crystal	space group	system	observed	theory	remark	result
dissociation step cyclo[C(CH2CH3)(SiH)CHCHCHCH]_ads → CpEt_ads + SiH_ads on the CoSi2(111) slab terminated by Si	-	-	-	RPBE//rev-vdW-DF2	not checked against measurements	ΔE_rxn (species adsorbed separately) -0.14 eV
e + ReCl5 → Cl + ReCl4+ + 2e (dissociative ionization, gas phase)	-	-	-	r²SCAN-D4//ωB97X-D3(BJ)	not checked against measurements	0 K thermochemical limit for the reaction 10.83 eV
the aqueous oxidation of the Ge-H bond of GeH(GeH3)2-H (a cluster model of germanium) by H2O2 with H3O⁺	-	3 further explicit waters, etchant at 1 mol/L, its parts already together, one-step oxidation	-	ωB97M-V/SMD//B3LYP-D4	this method missed its lab check; ωB97M-V's barriers for Ge and SiGe are far above those from measured etch rates	gas-phase ΔEel part of the activation Gibbs energy at 25 °C 26.0 kJ/mol; continuum solvation contribution to ΔG‡ at 25 °C 53.5 kJ/mol; zero-point correction to the Gibbs free energy barrier at 25 °C -5.0 kJ/mol; thermal enthalpy contribution to the Gibbs free energy of activation at 25 °C 2.2 kJ/mol; −TΔ‡S (25 °C) 47.1 kJ/mol
MoOI3 adsorbed on Si-terminated Mo3Si(110)	-	-	-	optB88-vdW//rev-vdW-DF2	the same calculation in rev-vdW-DF2 missed its lab check on binding energies	harmonic Gibbs free energy of adsorption at 10 Pa and 200 °C -2.53 eV; harmonic Gibbs free energy of adsorption at 10 Pa and 300 °C -2.22 eV; harmonic Gibbs free energy of adsorption at 10 Pa and 400 °C -1.90 eV
thallium monotelluride	I4/mcm, No. 140	relaxed using the r2SCAN functional	-	r²SCAN + Boltzmann transport with a constant mean free path	not checked against measurements; without dispersion, so weakly bound layers or chains may lie too far apart	three-axis average of the transverse orbital MR at a field-mean free path product of 100 T nm 4.0 %; three-axis average of the transverse orbital MR at a field-mean free path product of 1000 T nm 61 %; relative resistivity change from orbital motion in a longitudinal magnetic field, averaged over three axes at Bℓ = 100 T nm 1.9 %; relative resistivity change from orbital motion in a longitudinal magnetic field, averaged over three axes at Bℓ = 1000 T nm 15 %
a-SiO2 with OH:Si = 1:6 (Si36O75H6 cell)	-	one NH3 molecule, TS geometry at one supercell's bottleneck, centred 0.6 Å from the nearest atom of the empty host, with a closest H–O contact of 2.01 Å	-	r²SCAN+rVV10	the glass is a bond-switching model; what the saddle joins is unconfirmed; the barrier is only a lower bound for its path; a lower path may be missing	rigid-host harmonic ω_max of the guest 3480 cm-1; harmonic vibrational frequency of the guest's 2nd highest mode with the glass atoms frozen 3470 cm-1; ω_harm of the guest (3rd highest mode, fixed host) 3380 cm-1; 4th highest harmonic normal-mode frequency of the gas species with the glass network fixed 1670 cm-1; 5th highest harmonic normal-mode frequency of the gas species with the glass network fixed 1630 cm-1; 6th highest harmonic normal-mode frequency of the gas species with the glass network fixed 1320 cm-1
polar o-Hf0.5Zr0.5O2 with 18.8% of the cations replaced by Ti	-	σ = 0, one Hf13Zr13Ti6O64 SQS supercell, coherent polarization reversal with polar/spacer layer exchange	-	DFT (LDA)	not checked against measurements	transition-state energy for polarization switching, relative to the initial polar state 85.9 meV per formula unit; energy of the switched state relative to the initial state, with the dopant sites unchanged -2.5 meV per formula unit; Ps = ΔP/2 along the c axis 57.9 μC/cm²
the fcc Ir(111) / MnP-type NiSi(010) junction	-	listed from the bottom up, matched at 13:3 surface cells, strained by up to 2.6%, each crystal's close-packed rows turned from the last one's by 3°	-	DFT (PBEsol)	the same calculation in r2SCAN missed its lab check; an idealized interface	interfacial work of adhesion, NiSi overlayer on Ir 4.45 J/m^2
a-In–Ga–Zn–O with cation ratio In:Ga:Zn = 4:1:1	-	In atom (neighbours O at 2.09, 2.10, 2.12, 2.17 and 2.33 Å; nearest metal Ga at 3.14 Å; 2.46 Å from the defect) at an O vacancy (charge +1; the missing O was bonded to 3 In and 2 Zn; nearest metals In at 2.4 Å, Zn at 2.4 Å, In at 2.5 Å, Zn at 2.5 Å and In at 2.6 Å)	-	HSE06 on r²SCAN geometries	a learned potential made the glass; it may ionize in a larger cell; this form is never the stable one in HSE06	Ns↑ − Ns↓ in the atom's PAW sphere 0.007 electrons; p spin population ρp inside the atom's PAW sphere 0.002 electrons; net spin of d character in the atom's projector augmented-wave sphere 0.001 electrons
hydroxylated α-Al2O3(0001) with 15.3 × 10¹⁴ bridging OH cm⁻² and 4.4 × 10¹⁴ adsorbed HCl cm⁻²	-	removal of one surface atom as AlCl3(g), 1.37 nm² supercell	-	RPBE//r²SCAN+rVV10	not checked against measurements; an upper bound	ΔE_removal at the most favorable site found, with any ligands drawn from the surface 1.80 eV
the aqueous cleavage of the Si-H bond of Si(GeH3)2F-H (a cluster model of SiGe) by F⁻	-	3 further explicit waters, etchant at 1 mol/L, associative path	-	PBE0-D3(BJ)/SMD//B3LYP-D4	this method missed its lab check	Gibbs free energy of activation ΔG‡ at 25 °C for the greatest climb from the reactants or any previously reached minimum 91.0 kJ/mol; log10 k (Eyring, per bond, k in s⁻¹, 25 °C, 1 M etchant) -3.1
β-Si3N4(0001) (6.0 NH2/nm², 6.0 NH/nm²)	-	C atom (in C10H24N3W; bonded to 3 H and N; one of 2 alike) of the adsorbed product of the step N-H* + W(NtBu)2(NMe2)2 → N-W(NtBu)2(NMe2)* + HNMe2, adsorbed at a surface density of 0.67 × 10¹⁴ per cm²	-	r²SCAN+rVV10	the product may have lower forms	minimum bond distance r_min(C–H) 1.09 Å; distance from C to its farthest bonded H neighbor 1.10 Å; interatomic distance between bonded C and N atoms 1.45 Å; Δz above the uppermost heavy atom of the adsorbate-free surface 2.8 Å
amorphous gallium zinc oxide with an atomic Ga:Zn ratio of 1:1	-	O atom (bonded to 1 Ga and 3 Zn at 1.82 to 2.33 Å), melt-quench model no. 2, without defects	-	HSE06 on r²SCAN geometries	such values missed their lab check; a learned potential made the glass; the sign means little, as η is near 1	NQCC C_Q for ¹⁷O 3.51 MHz
single-layer GeS with the SnS-type structure	-	biaxially strained by +2%, initialized in a polar state and then relaxed	-	HSE06 on r²SCAN+rVV10 geometries	not checked against measurements	2D in-plane polarization Pin 533 pC/m; effective charge from the dipole moment per metal atom divided by its polar displacement 3.8 e
amorphous SiO2 with 4.1 OH per nm²	-	Si atom (in H2ISi; bonded to 2 H and I, and to O of the surface) of the adsorbed product of the step O-H* + SiH2I2 → O-SiH2I* + HI, coverage 0.69 per nm²	-	PBEsol ΔSCF on r²SCAN+rVV10 geometries	its lab check passed, but had no case like this; one small patch, and a learned potential made the glass; the surface is metastable, as it has a lower form; the product may have lower forms	Si 2p3/2 binding energy (referenced to the vacuum level of the adsorbate-free surface, calibrated to one measured line) 107.84 eV; Si 2p3/2 CLS relative to the substrate component -0.75 eV
clean a-InGaZnO4	-	etch step (*F)2(*O)2(*OH)Zn → the surface without it + ZnF2(g) (ZnF2 leaving; once the site has reacted with 2 HF), 1.16 nm² supercell	-	r²SCAN+rVV10	not checked against measurements; one patch of a glass that a learned potential made; other bonds change too	energy of reaction with the products at infinite separation 3.05 eV
pristine Cu(111)	-	reaction Ru(EtCp)2 → C14H17Ru* + H* (by C-H scission; Ru(EtCp)2 = bis(ethylcyclopentadienyl)ruthenium) at a full inhibitor layer of pyrrole (bound by pyrrole → C4H4N* + ½ H2; 4.0 per nm²), less one molecule per cell,, 1.48 nm² periodic slab, gas held at 10 Pa	-	transition-state theory on r²SCAN+rVV10	not checked against measurements; assumes that the H is carried off; with estimated vibrations	log₁₀ of the net reaction rate per surface site (s⁻¹) at 150 °C, side reactions ignored -5.7; log₁₀ of the net reaction rate per surface site (s⁻¹) at 250 °C, side reactions ignored -4.7; log₁₀ of the net reaction rate per surface site (s⁻¹) at 350 °C, side reactions ignored -4.0
rhombohedral barium titanium oxide	R3m, No. 160	point defect Al_i	-	r²SCAN with HSE06 band edges	a lower state may be missing; such peaks were too low in GaN	PL band maximum ħω_max for radiative capture of a VBM hole in charge state +2 2.54 eV
formation of [InF4(H2O)2]⁻ from [InF3(H2O)4] and F⁻ in aqueous solution with release of 2 H2O	-	-	-	DLPNO-CCSD(T)/CBS//B3LYP-D4 plus ωB97M-V/SMD solvation with no outer waters	the same calculation in ωB97M-V/SMD missed its lab check; the method's mean absolute error on like measurements is 9.5 log units	log₁₀ K_bind (25 °C) 19.3
vacancy left by removing one Ta atom from the Si/Ta-terminated (110) surface of CuAl2-type Ta2Si	-	unreconstructed surface, lowest-energy termination	-	PBEsol + transition-state theory with r²SCAN vibrations	the same calculation in r2SCAN missed its lab check on pure metals' adatoms; a lower path may exist; this ideal face wouldn't be stable in equilibrium	log10 of the defect diffusivity perpendicular to [001] in cm²/s at 300 °C -44.8; log10(δD_s / cm³ s⁻¹) at 100 °C across [001], stoichiometric crystal -79.4; log10(δD_s / cm³ s⁻¹) at 300 °C across [001], stoichiometric crystal -54.8; log10(δD_s / cm³ s⁻¹) at 400 °C across [001], stoichiometric crystal -48.0
2H-aluminium nitride	-	point defect Zn_Al	AlN (wurtzite, P63mc): defect level above the valence band = 740 meV (film, for Zn, acceptor, photoluminescence)	r²SCAN with HSE06 band edges + a polaron self-interaction correction	the host's gap may be too narrow; this method missed its lab check	E(0/-) - E_VBM 1.29 eV; E_CBM - E(0/-) 4.31 eV
amorphous gallium zinc oxide with an atomic Ga:Zn ratio of 5:1	-	Ga atom (bonded to 4 O; 3.52 Å from the defect) at interstitial H (charge +1; as a hydroxyl; nearest metals Ga at 2.3 Å, Ga at 2.4 Å, Zn at 2.4 Å, Ga at 2.7 Å and Ga at 2.8 Å)	-	LAK on r²SCAN geometries	such values missed their lab check; a learned potential made the glass	⁷¹Ga quadrupole coupling C_Q (eQV_zz/h) 14.8 MHz
wurtzite gallium(III) nitride	P63mc, No. 186	Fe_Ga-V_Ga complex, charge -2, spin 3, about C1 symmetry, nucleus: Ga with 4 N at 1.92 to 1.96 Å, 5.54 Å from the atom with the most spin	-	r²SCAN on HSE06 geometries	the isotropic part lacks core polarization; in a test radical the isotropic part was over 25% off the all-electron value	A_iso(⁶⁹Ga) -17.3 MHz; axial hyperfine coupling constant b of ⁶⁹Ga (with A∥ = a + 2b) -0.10 MHz
thermal ALD of Mo on Mo(110) from MoCl5, then H2	-	doses: 10 Pa for 2 s then 100 Pa for 10 s, with 5 s purges	-	a mean-field microkinetic model on rev-vdW-DF2 (worse than guessing on published processes)	this model missed its lab check; no growth of Mo, with solid MoCl2 favoured; that may be false, as this functional puts deposition too far uphill	net areal density of Mo atoms added per cycle at 100 °C 0.00 atoms/nm²; net areal density of Mo atoms added per cycle at 200 °C 0.00 atoms/nm²
cubic diamond (carbon)	-	N_C-H_i complex, charge +1, spin 1/2, about C3v symmetry, nucleus: C with 4 C at 1.52 to 1.54 Å, 3.66 Å from the atom with the most spin, mean of 3 alike	-	r²SCAN on HSE06 geometries	in a test radical the isotropic part was over 25% off the all-electron value	A_iso(¹³C) 10.2 MHz; dipolar part of the ¹³C hyperfine interaction, (A∥ − A_iso)/2 1.71 MHz
4H-carborundum	P63mc, No. 186	O_i-O_i complex, 4H polytype, charge 0, on the C site with 4 Si at 1.88 to 1.90 Å, atom: O with 1 C at 1.42 Å and 2 Si at 1.69 to 1.90 Å, part of the defect	-	HSE06 ΔSCF on r²SCAN geometries	such values missed their lab check	O 1s binding energy minus that of oxygen substituting for carbon in charge state +2 -1.16 eV
AlH3Cl(a) → AlH3(a) + Cl(a) on NiAl(110)-Al/Ni	-	-	-	r²SCAN+rVV10//rev-vdW-DF2	this method puts whole depositions too far uphill	ΔE_rxn (species adsorbed separately) 0.63 eV
gas-phase reaction Cu(iPr-amd) → Cu(CH3) + CH3CH(CH3)NC(CH3)NCHCH3	-	iPr-amd: N,N'-diisopropylacetamidinate	-	ωB97M(2)//PBE0-D3(BJ)	the same calculation in ωB97M-V missed its lab check on main-group barriers; the saddle lies below the separated products	activation enthalpy at 298 K (one step) 84.5 kJ/mol
gas-phase reaction Ni(dmamp)2 + H2 → NiH(dmamp) + Hdmamp	-	dmamp: 1-dimethylamino-2-methyl-2-propoxo	-	transition-state theory on r²SCAN-D4//PBE0-D3(BJ)	not checked against measurements; the saddle lies below the separated products; a ground state's spin is unsure; the program warned about an electronic state; the products need a change of spin; oxidative addition wasn't searched	log10 of the rate per molecule in s⁻¹ at a co-reactant partial pressure of 100 Pa and 200 °C -9.3; log10 of the rate per molecule in s⁻¹ at a co-reactant partial pressure of 100 Pa and 300 °C -6.9; log10 of the rate per molecule in s⁻¹ at a co-reactant partial pressure of 100 Pa and 400 °C -5.3
Pd13Tl9	P-3m1, No. 164	relaxed using the r2SCAN functional	-	HSE06 + Boltzmann transport with a constant mean free path	not checked against measurements	three-axis average of the transverse orbital MR at a field-mean free path product of 100 T nm 7.3 %; three-axis average of the transverse orbital MR at a field-mean free path product of 1000 T nm 110 %; relative resistivity change from orbital motion in a longitudinal magnetic field, averaged over three axes at Bℓ = 100 T nm 4.0 %; relative resistivity change from orbital motion in a longitudinal magnetic field, averaged over three axes at Bℓ = 1000 T nm 40 %
N2 adsorbed on Sc/Si-terminated ScSi(010) (axes c < a < b)	-	-	-	r²SCAN+rVV10//rev-vdW-DF2	the same calculation in rev-vdW-DF2 missed its lab check on binding energies	harmonic Gibbs free energy of adsorption at 10 Pa and 200 °C 0.41 eV; harmonic Gibbs free energy of adsorption at 10 Pa and 300 °C 0.64 eV; harmonic Gibbs free energy of adsorption at 10 Pa and 400 °C 0.87 eV
bare Ru(0001) surface	-	C atom (in C2H4; bonded to 2 H and C, and to 2 Ru of the surface; one of 2 alike) of the adsorbed product of the step Et* → CH2=CH2* + H* (earlier: Et is adsorbed alone), adsorbed at a surface density of 0.99 × 10¹⁴ per cm²	-	r²SCAN on r²SCAN+rVV10 geometries	the product may have lower forms	Q_Bader of C (ground state) -0.25 e; final-state Bader charge of C, including the core-hole charge -1.16 e; increase in the adsorbate's Bader electron population with the core hole (an overestimate of the charge transfer) 0.79